Calculated properties

compound, space group, system, method, theoretical band-gap energy [eV]
Ga2Mn2Sc2C, C2/m, -, HSE06, 0.00
Cu3Zr4, I4/mmm, -, vdW-DF3-opt1, 0.00
Pd2NiSi4, C2/m, -, r²SCAN, 0.00
(1 1 0) IrYCa surface, F-43m, 11.9 Å slab, HSE06, 0.00